Simulation summary

r²SCAN+rVV10 run on SiSe₂(010) [Ibam] covered by TaAs(101) [I4₁md] finished: d_min (film–substrate) = 2.60 angstrom, interface dipole potential = 0.539 eV
r²SCAN+rVV10 with HSE06 band edges run on Ti(101̄0) [P6₃/mmc] contact on SiO₂(011̄1) [P3₂21] (remark: this method failed a lab check: a barrier's change between two metals on one substrate) finished: n-type Schottky barrier = 2.18 eV, p-type Schottky barrier = 5.68 eV [lab value: Ti on SiO2 (amorphous): Schottky barrier for electrons 2.7 eV (film, metal-SiO2-Si(100) tunnel diodes, oxide 2-4 nm, mean value, C-V curves)]
r²SCAN+rVV10 run on BaHCl(001) [P4/nmm] covered by Pt(100) [Fm3̄m] finished: d_min (film–substrate) = 2.45 angstrom, interface dipole potential = 1.27 eV
r²SCAN+rVV10 with HSE06 band edges run on AlOCl/MoSe₂ van der Waals heterostructure finished: CBM of AlOCl relative to MoSe₂ = 2.43 eV
r²SCAN+rVV10 run on I41/amd Sn(110) on P-31c Ti3O(10-11) finished: separation work = 3.12 J/m2, d_min (film–substrate) = 2.70 angstrom, ΔΦ (Sn relative to Ti₃O) = 1.01 eV
r²SCAN+rVV10 run on GaAs(110) [F4̄3m] covered by TlBiS₂(101̄4) [R3̄m], fit 3 finished: separation work = 0.734 J/m2, d_min (film–substrate) = 2.36 angstrom, interface dipole potential = -0.981 eV
r²SCAN+rVV10 run on AlInP₂(001) [P4̄m2] [zincblende (100)] covered by FeNi(001) [P4/mmm] (remark: this method failed a lab check: work of separation) finished: separation work = 2.70 J/m2
r²SCAN+rVV10 with HSE06 band edges run on film of As₂Te₃(201) [C2/m] on InP(110) [F4̄3m] finished: VBM of As₂Te₃ relative to InP = 0.200 eV, CBM of As₂Te₃ relative to InP = -0.517 eV
r²SCAN+rVV10 run on HfO₂(110) [Pca2₁] covered by YFeO₃(100) [Pnma] finished: separation work = 2.42 J/m2, d_min (film–substrate) = 2.03 angstrom, interface dipole potential = 0.719 eV
r²SCAN+rVV10 run on R-3m RbLaSe2(0001) on P63/mmc WSe2(0001) finished: separation work = 0.206 J/m2, d_min (film–substrate) = 3.45 angstrom, interface dipole potential = -1.71 eV
r²SCAN+rVV10 run on Fe₂O₃(011̄2) [R3̄c] covered by Ta(100) [Im3̄m] (remark: this method failed a lab check: work of separation) finished: separation work = 3.69 J/m2
r²SCAN+rVV10 run on YSb(100) [Fm3̄m] covered by PdGa(100) [P2₁3] finished: separation work = 1.32 J/m2, d_min (film–substrate) = 2.74 angstrom, ΔΦ (PdGa relative to YSb) = 0.444 eV
r²SCAN+rVV10 run on Ga₂O₃(100) [C2/m] covered by C(0001) [P6₃/mmc] (remark: this method failed a lab check: work of separation) finished: separation work = 0.376 J/m2
r²SCAN+rVV10 run on Gd₂O₃(110) [Ia3̄] covered by Al(100) [Fm3̄m], fit 2 (remark: this method failed a lab check: work of separation) finished: separation work = 1.27 J/m2
r²SCAN+rVV10 with HSE06 band edges run on film of KCl(100) [Fm3̄m] on PbSe(100) [Fm3̄m], fit 2 finished: VBM of KCl relative to PbSe = -2.89 eV, CBM of KCl relative to PbSe = 3.40 eV
r²SCAN+rVV10 run on PtSn₂(111) [Fm3̄m] covered by NbN(101̄1) [P6̄m2] finished: separation work = 2.63 J/m2, d_min (film–substrate) = 2.70 angstrom, ΔΦ (NbN relative to PtSn₂) = -0.937 eV
r²SCAN+rVV10 run on YCuS₂(100) [Pnma] covered by ZrSi₂(021) [Cmcm] (remark: this method failed a lab check: work of separation) finished: separation work = 0.845 J/m2
r²SCAN with HSE06 band edges run on Rh/Cd₂SeTe(110) Schottky contact (remark: this method failed a lab check: a barrier's change between two contacts on one III–V crystal; this method failed a lab check: a barrier's change between two nitrides or other such compounds on Si or Ge) finished: n-type Schottky barrier = -0.150 eV, p-type Schottky barrier = 1.25 eV
r²SCAN+rVV10 run on InGaZnO₄(112̄0) [R3m] covered by V(111) [Im3̄m] (remark: this method failed a lab check: work of separation) finished: separation work = 3.55 J/m2
r²SCAN+rVV10 with HSE06 band edges run on WC(101̄0) [P6̄m2] contact on BaPbO₃(121) [Imma] (remark: this method failed a lab check: a barrier's change between two metals on one substrate) finished: n-type Schottky barrier = -1.03 eV, p-type Schottky barrier = 1.55 eV
r²SCAN+rVV10 run on HfO₂(111) [Fm3̄m] covered by TaO₂(100) [P4₂/mnm], fit 2 finished: d_min (film–substrate) = 2.04 angstrom, interface dipole potential = 0.379 eV
r²SCAN+rVV10 with HSE06 band edges run on film of Ag₂BaSnS₄(100) [I222] on CaCN₂(011̄2) [R3̄m] finished: VBM of Ag₂BaSnS₄ relative to CaCN₂ = 1.21 eV, CBM of Ag₂BaSnS₄ relative to CaCN₂ = -2.33 eV
r²SCAN+rVV10 run on Fm-3m Pd(111) on P63/mmc Zr2N2S(0001) finished: d_min (film–substrate) = 2.07 angstrom, interface dipole potential = 0.854 eV
r²SCAN run on orthorhombic B₃NbNi (space group Cmcm, #63) (remark: the magnetic order is undecided) finished: net magnetic moment μ = 0.04 μB per atom
r²SCAN+rVV10 run on NiS(112̄0) [R3m] covered by HoS(100) [Fm3̄m] finished: separation work = 2.20 J/m2, d_min (film–substrate) = 2.56 angstrom, ΔΦ (HoS relative to NiS) = -3.11 eV
r²SCAN+rVV10 with HSE06 band edges run on film of ZrO₂(111) [Fm3̄m] on HfO₂(111) [Fm3̄m] finished: VBM of ZrO₂ relative to HfO₂ = -0.135 eV, CBM of ZrO₂ relative to HfO₂ = -0.571 eV
HSE06 run on thortveitite-type As₂Ca₂O₇ finished: hole Fermi surface complexity factor (HSE06) = 2.7, HSE06 hole effective mass along the lightest direction = 2.22 m₀, largest principal hole effective mass (HSE06) = 3.90 m₀, min[E_VB1(k) − E_VB2(k)] for the top two valence bands near the VBM (HSE06) = 0.05 eV, assured p-type complexity factor at the HSE06 level = 1.3, assured m*_DOS,h (HSE06) = 3.35 m₀
r²SCAN+rVV10 with HSE06 band edges run on film of NbRuSb(110) [F4̄3m] on HfO₂(100) [P4₂/nmc] finished: VBM of NbRuSb relative to HfO₂ = 3.65 eV, CBM of NbRuSb relative to HfO₂ = -1.66 eV
r²SCAN+rVV10 run on WTeS/MoSeTe van der Waals heterostructure finished: E_b = 18.0 meV/Å^2, d_interlayer = 3.63 angstrom, interface dipole energy = 0.140 eV
r²SCAN+rVV10 run on SrN₂O₆(100) [Pa3̄] covered by TaN(101̄1) [P6̄2m] (remark: this method failed a lab check: work of separation) finished: separation work = 2.85 J/m2
HSE06 + SOC run on junction between In₀.₆₂₅Al₀.₃₇₅As₀.₅₆₂₅P₀.₄₃₇₅ and CdS₀.₈₇₅Te₀.₁₂₅ on a (110) InP substrate (remark: this method failed a lab check: barrier for electrons) finished: CBM of CdS₀.₈₇₅Te₀.₁₂₅ relative to In₀.₆₂₅Al₀.₃₇₅As₀.₅₆₂₅P₀.₄₃₇₅ = -0.478 eV
r²SCAN+rVV10 run on Na₂O(110) [Fm3̄m] covered by MgB₂(0001) [P6/mmm], fit 4 (remark: this method failed a lab check: work of separation) finished: separation work = 2.34 J/m2